orthorhombic intermetallic TaBe (Cmcm, orthorhombic) / r2SCAN / colour CIELAB (L*): 68 / colour CIELAB (a*): 6 / colour CIELAB (b*): 2 / colour CIELAB (C*): 6
tetragonal palladium gallium phosphide (Pd7GaP2) (I4/mmm, tetragonal) / r2SCAN / colour CIELAB (L*): 81 / colour CIELAB (a*): 1 / colour CIELAB (b*): 8 / colour CIELAB (C*): 8